r²SCAN+rVV10 run on CrTa2Se6 [C2/m, monoclinic] finished: minimum tantalum–selenium bond distance d_min = 2.50 Å, minimum chromium–selenium bond distance d_min = 2.53 Å
r²SCAN run on Mg2RhSi2 [P4/mbm, tetragonal] finished: first-neighbor distance r(Si–Si) = 2.36 Å, minimum rhodium–silicon bond distance d_min = 2.44 Å, minimum magnesium–silicon bond distance d_min = 2.66 Å
r²SCAN run on Ta11Ru [Immm] finished: minimum tantalum–ruthenium bond distance d_min = 2.78 Å, first-neighbor distance r(Ta–Ta) = 2.81 Å
r²SCAN run on BaSrGdSbO6 [P-1] finished: minimum antimony–oxygen bond distance d_min = 1.99 Å, minimum gadolinium–oxygen bond distance d_min = 2.25 Å, minimum strontium–oxygen bond distance d_min = 2.60 Å, minimum barium–oxygen bond distance d_min = 2.74 Å
r²SCAN+rVV10 run on La6NTe5 [C2/m, monoclinic] finished: minimum lanthanum–nitrogen bond distance d_min = 2.67 Å, minimum lanthanum–tellurium bond distance d_min = 3.18 Å
r²SCAN run on Hf4PtGe [P4/mcc] finished: first-neighbor distance r(Ge–Ge) = 2.70 Å, first-neighbor distance r(Pt–Pt) = 2.70 Å, minimum hafnium–platinum bond distance d_min = 2.82 Å
r²SCAN run on Ba3Pd4Ag2 [C2/m, monoclinic] finished: first-neighbor distance r(Pd–Pd) = 2.63 Å, minimum palladium–silver bond distance d_min = 2.68 Å, minimum barium–palladium bond distance d_min = 3.36 Å
r²SCAN run on BaPd2GeSb [P4/nmm] finished: minimum palladium–germanium bond distance d_min = 2.59 Å, minimum palladium–antimony bond distance d_min = 2.70 Å, minimum barium–germanium bond distance d_min = 3.45 Å